Calculated properties

compound  space group  system  theory  computed bandgap [eV]
LuTaCo₆B₄  P6/mmm, No. 191  without spin polarization  DFT-r2SCAN  0.0
RbCuMoS₄  I4̄, No. 82  -  DFT-HSE06  2.0
ZrTa₂Si  P4/mmm, No. 123  without spin polarization  DFT-PBE  0.0
Mg(BF4)2  P21  -  DFT-r2SCAN  9.1